Calculated properties

crystal & space group & case & method & conduction band minimum below the vacuum level [eV] & lab value \\
\hline
4H-SZn & P6$_3$mc & (10$\bar{1}$0) facet, 16.7 Å film & DFT-PBE & 4.02 & SZn (phase not stated): electron affinity = 3.9 eV (300 K) \\
As$_2$Cd$_2$Sr & P$\bar{3}$m1 & (0001) facet, 22.0 Å film & HSEsol & 3.62 & - \\